Computed values

Crystal, Space group, Theory, Remark, Result
monoclinic manganese phosphide (Mn3P4), "C2/m, #12", r2SCAN, -, elastic stiffness C11 288 GPa; elastic stiffness C12 33.3 GPa; elastic stiffness C13 33.8 GPa; elastic stiffness C22 133 GPa; elastic stiffness C23 48.0 GPa; elastic stiffness C33 227 GPa
triclinic calcium zinc fluoride (Ca2ZnF8), "P-1, #2", r2SCAN, -, elastic stiffness C24 6.3 GPa; elastic stiffness C25 -0.3 GPa; elastic stiffness C26 -9.8 GPa; elastic stiffness C34 -8.8 GPa; elastic stiffness C35 -9.2 GPa; elastic stiffness C36 -4.4 GPa
orthorhombic indium gallium selenide (InGaSe3), "Cmc21, #36", r2SCAN+rVV10, -, elastic stiffness C44 2.4 GPa; elastic stiffness C55 26.1 GPa; elastic stiffness C66 13.9 GPa
orthorhombic europium ruthenium boride (EuRuB4), "Pbam, #55", r2SCAN, -, elastic stiffness C44 177 GPa; elastic stiffness C55 184 GPa; elastic stiffness C66 194 GPa
monoclinic titanium tin oxide (Ti3SnO8), "P2, #3", r2SCAN, -, elastic stiffness C11 321 GPa; elastic stiffness C12 169 GPa; elastic stiffness C13 175 GPa; elastic stiffness C22 309 GPa; elastic stiffness C23 136 GPa; elastic stiffness C33 375 GPa
monoclinic lead titanium oxide (PbTiO3), "P21/m, #11", r2SCAN, -, elastic stiffness C44 45.5 GPa; elastic stiffness C55 15.3 GPa; elastic stiffness C66 67.3 GPa; elastic stiffness C15 7.1 GPa; elastic stiffness C25 16.0 GPa; elastic stiffness C35 11.1 GPa
AgGa2, P-3m1, r2SCAN, -, elastic stiffness C11 92.1 GPa; elastic stiffness C12 66.9 GPa; elastic stiffness C13 59.8 GPa; elastic stiffness C33 167 GPa; elastic stiffness C44 38.9 GPa; elastic stiffness C14 0.7 GPa
rhombohedral calcium yttrium sulfide (Ca3Y5S8), "R-3m, #166", r2SCAN, -, elastic stiffness C11 153 GPa; elastic stiffness C12 40.8 GPa; elastic stiffness C13 58.3 GPa; elastic stiffness C33 135 GPa; elastic stiffness C44 72.4 GPa; elastic stiffness C14 -24.2 GPa
orthorhombic lithium strontium silicide (LiSr2Si3), "Fddd, #70", r2SCAN, -, elastic stiffness C11 118 GPa; elastic stiffness C12 25.1 GPa; elastic stiffness C13 19.3 GPa; elastic stiffness C22 115 GPa; elastic stiffness C23 19.3 GPa; elastic stiffness C33 77.6 GPa
triclinic BaGe3O9Sr2, "P-1, #2", r2SCAN, -, elastic stiffness C11 123 GPa; elastic stiffness C12 40.3 GPa; elastic stiffness C13 37.5 GPa; elastic stiffness C22 128 GPa; elastic stiffness C23 37.4 GPa; elastic stiffness C33 145 GPa
triclinic C26H22MnN12, "P-1, #2", r2SCAN+rVV10, -, elastic stiffness C11 18.1 GPa; elastic stiffness C12 11.9 GPa; elastic stiffness C13 8.1 GPa; elastic stiffness C22 35.5 GPa; elastic stiffness C23 7.1 GPa; elastic stiffness C33 22.1 GPa
C34H28Cl4Cu2N2O8, P-1, r2SCAN+rVV10, -, elastic stiffness C45 0.0 GPa; elastic stiffness C46 0.0 GPa; elastic stiffness C56 -0.9 GPa
Sc2Mg2Zn, I4/mmm, r2SCAN, -, elastic stiffness C11 86.0 GPa; elastic stiffness C12 39.7 GPa; elastic stiffness C13 48.6 GPa; elastic stiffness C33 60.4 GPa; elastic stiffness C44 61.1 GPa; elastic stiffness C66 49.7 GPa
monoclinic barium palladium silver silicide (Ba2Pd6AgSi), "C2/m, #12", r2SCAN, -, elastic stiffness C11 111 GPa; elastic stiffness C12 62.1 GPa; elastic stiffness C13 58.3 GPa; elastic stiffness C22 119 GPa; elastic stiffness C23 55.4 GPa; elastic stiffness C33 106 GPa
orthorhombic lanthanum aluminum oxide (LaAlO3), "Cmcm, #63", r2SCAN, -, elastic stiffness C11 170 GPa; elastic stiffness C12 65.0 GPa; elastic stiffness C13 101 GPa; elastic stiffness C22 176 GPa; elastic stiffness C23 102 GPa; elastic stiffness C33 225 GPa
monoclinic CMn2Si2Sr2, "C2/m, #12", r2SCAN, -, elastic stiffness C44 66.2 GPa; elastic stiffness C55 46.8 GPa; elastic stiffness C66 53.2 GPa; elastic stiffness C15 4.0 GPa; elastic stiffness C25 0.1 GPa; elastic stiffness C35 -21.1 GPa
monoclinic copper titanium selenide (CuTi2Se4), "C2/m, #12", r2SCAN, -, elastic stiffness C11 109 GPa; elastic stiffness C12 47.1 GPa; elastic stiffness C13 40.3 GPa; elastic stiffness C22 131 GPa; elastic stiffness C23 31.3 GPa; elastic stiffness C33 122 GPa
monoclinic C2H6NaO3PSe, "P21/c, #14", r2SCAN+rVV10, -, elastic stiffness C11 24.5 GPa; elastic stiffness C12 10.6 GPa; elastic stiffness C13 7.5 GPa; elastic stiffness C22 13.6 GPa; elastic stiffness C23 0.2 GPa; elastic stiffness C33 27.4 GPa
AgV3O8, C2/m, r2SCAN, elastically unstable, elastic stiffness C11 96.4 GPa; elastic stiffness C12 57.2 GPa; elastic stiffness C13 25.9 GPa; elastic stiffness C22 181 GPa; elastic stiffness C23 32.7 GPa; elastic stiffness C33 49.9 GPa
rhombohedral manganese titanium sulfide (Mn3TiS6), "R3, #146", r2SCAN, -, elastic stiffness C15 2.2 GPa
triclinic O24P7V4, "P-1, #2", r2SCAN+U, -, elastic stiffness C45 -3.9 GPa; elastic stiffness C46 -1.2 GPa; elastic stiffness C56 -11.1 GPa
monoclinic Fe-Ir compound FeIr5, "P2/m, #10", r2SCAN, -, elastic stiffness C44 173 GPa; elastic stiffness C55 153 GPa; elastic stiffness C66 212 GPa; elastic stiffness C15 -39.3 GPa; elastic stiffness C25 39.3 GPa; elastic stiffness C35 -9.7 GPa
Laves phase Ni3SiTi2, -, r2SCAN, -, elastic stiffness C11 358 GPa; elastic stiffness C12 101 GPa; elastic stiffness C13 123 GPa; elastic stiffness C33 371 GPa; elastic stiffness C44 87.7 GPa
Pd7CuP2, I4/mmm, r2SCAN, -, elastic stiffness C11 236 GPa; elastic stiffness C12 152 GPa; elastic stiffness C13 134 GPa; elastic stiffness C33 243 GPa; elastic stiffness C44 46.1 GPa; elastic stiffness C66 68.3 GPa
Sr2YFeO5, Cmc21, r2SCAN+U, -, elastic stiffness C44 43.4 GPa; elastic stiffness C55 55.2 GPa; elastic stiffness C66 65.1 GPa
orthorhombic Ba-Au-Ga compound Ba3Au4Ga4, "Immm, #71", r2SCAN, -, elastic stiffness C11 74.0 GPa; elastic stiffness C12 33.0 GPa; elastic stiffness C13 44.8 GPa; elastic stiffness C22 86.2 GPa; elastic stiffness C23 51.4 GPa; elastic stiffness C33 82.8 GPa
rhombohedral Ca-Mg-Zn compound Ca2MgZn16, "R3m, #160", r2SCAN, -, elastic stiffness C11 141 GPa; elastic stiffness C12 44.9 GPa; elastic stiffness C13 41.4 GPa; elastic stiffness C33 149 GPa; elastic stiffness C44 38.8 GPa; elastic stiffness C14 -3.6 GPa
orthorhombic calcium tantalum oxide (Ca3Ta2O8), "Cmce, #64", r2SCAN, -, elastic stiffness C11 148 GPa; elastic stiffness C12 64.8 GPa; elastic stiffness C13 48.6 GPa; elastic stiffness C22 151 GPa; elastic stiffness C23 56.8 GPa; elastic stiffness C33 142 GPa
tetragonal magnesium ruthenium silicide (MgRu2Si2), "P4/mbm, #127", r2SCAN, -, elastic stiffness C11 294 GPa; elastic stiffness C12 189 GPa; elastic stiffness C13 95.1 GPa; elastic stiffness C33 436 GPa; elastic stiffness C44 83.8 GPa; elastic stiffness C66 64.1 GPa
monoclinic Pd-Ag-Au compound PdAg5Au2, "Cm, #8", r2SCAN, -, elastic stiffness C44 33.7 GPa; elastic stiffness C55 26.2 GPa; elastic stiffness C66 26.3 GPa; elastic stiffness C15 0.5 GPa; elastic stiffness C25 0.0 GPa; elastic stiffness C35 -0.3 GPa
hexagonal yttrium silver silicide (YAgSi), "P-62m, #189", r2SCAN, -, elastic stiffness C11 161 GPa; elastic stiffness C12 51.4 GPa; elastic stiffness C13 64.0 GPa; elastic stiffness C33 170 GPa; elastic stiffness C44 71.2 GPa
Ba6Ge5N2, Pmmn, r2SCAN, -, elastic stiffness C11 78.1 GPa; elastic stiffness C12 16.9 GPa; elastic stiffness C13 21.9 GPa; elastic stiffness C22 79.6 GPa; elastic stiffness C23 26.6 GPa; elastic stiffness C33 66.7 GPa